With RPBE, we obtain for a substitutional Pt dopant (Pt_Al) in aluminium (remark: the same calculation in PBEsol missed its lab check) a relaxation volume of -6.7 Å^3, a slope of the defect formation energy versus biaxial strain in the (111) plane (tensile positive) of 34 meV/% and a dE_f/dε (uniaxial stress ∥ [100], tensile ε > 0) of 9 meV/%.